- monoclinic Ba2O2Sc2Te3 [C2/m]: r2SCAN meta-GGA average distance between each Sc atom and its closest neighbour 1.882 angstrom